Simulation summary

1. VIr₃ [P6₃/mmc, #194]: GGA-PBEsol electronic density of states near the Fermi level (within about 0.2 eV) 0.397 states/eV per atom
2. Ba₂Al₃Ge [P6̄m2, #187]: revTPSS electronic density of states near the Fermi level (within about 0.2 eV) 0.692 states/eV per atom
3. TiAs [P-6m2], -2% biaxial strain in the (0001) plane: WC electronic density of states near the Fermi level (within about 0.2 eV) 0.728 states/eV per atom, ⟨v_F⟩ 2.639 10⁵ m/s, spin polarisation near the Fermi level -17.03 %, maximum atom-resolved spin moment 0.474 μB
4. L12 VPt₃, uniaxially strained by -1.5% along [001]: GGA-PBEsol electronic density of states near the Fermi level (within about 0.2 eV) 1.064 states/eV per atom, spin polarisation near the Fermi level 73.92 %, maximum atom-resolved spin moment 1.422 μB, strain energy 2.591 meV per atom, stress along the uniaxial loading direction (positive for tension) -3.818 GPa [experimental value: unstrained VPt3 (phase not stated): ordered moment = 1 μB (for V, 1.7 K, atomically ordered)]
5. Ca₃AlN₃ [P4/mmm, #123]: HSE electronic density of states near the Fermi level (within about 0.2 eV) 0.129 states/eV per atom, arithmetic mean of the Voigt and Reuss shear moduli 38.27 GPa, E_VRH 98.93 GPa, elastic stiffness constant C11 144.1 GPa, elastic stiffness constant C12 37.39 GPa, elastic stiffness constant C13 50.47 GPa
6. ScAuAg [I4mm, #107]: DFT-LDA electronic density of states near the Fermi level (within about 0.2 eV) 0.361 states/eV per atom, ⟨v_F⟩ 5.467 10⁵ m/s
7. Cs2NaCdF6 [Fm-3m], at 4 GPa: vdW-DF-C09 (remark: doubtful: the average over energy may be far from the value at the Fermi level itself, and can even change the other way) electronic density of states near the Fermi level (within about 0.2 eV) 0.842 states/eV per atom
8. Nb₅Mo [Cmmm, #65], uniaxial ε_[010] = -3.6%, ε_⊥ = 0: GGA-PBEsol electronic density of states near the Fermi level (within about 0.2 eV) 1.119 states/eV per atom, strain energy 16.90 meV per atom, stress along the uniaxial loading direction (positive for tension) -9.456 GPa
9. Pb₂HgSnSe₄ [P2/m, #10]: r²SCAN electronic density of states near the Fermi level (within about 0.2 eV) 0.112 states/eV per atom
10. B11 TiAu [P4/nmm, #129]: rev-vdW-DF2 electronic density of states near the Fermi level (within about 0.2 eV) 0.532 states/eV per atom, ⟨v_F⟩ 4.225 10⁵ m/s
11. HgZnGe2Bi4 [I-4]: GGA-PBEsol electronic density of states near the Fermi level (within about 0.2 eV) 0.151 states/eV per atom
12. PtCoO2 [R-3m], at 10 GPa: r²SCAN electronic density of states near the Fermi level (within about 0.2 eV) 0.124 states/eV per atom
13. Ag₂PbS₂Te [Imm2, #44]: r²SCAN electronic density of states near the Fermi level (within about 0.2 eV) 0.080 states/eV per atom
14. TiAgCu₄ [F4̄3m, #216]: GGA-PBEsol electronic density of states near the Fermi level (within about 0.2 eV) 0.693 states/eV per atom
15. YScSe₂ [R3m, #160]: WC electronic density of states near the Fermi level (within about 0.2 eV) 0.347 states/eV per atom, ⟨v_F⟩ 2.827 10⁵ m/s
16. MgLu₃O [Pm3̄m, #221], ε_biax = +2% in the (111) plane: r2SCAN+D4 electronic density of states near the Fermi level (within about 0.2 eV) 0.508 states/eV per atom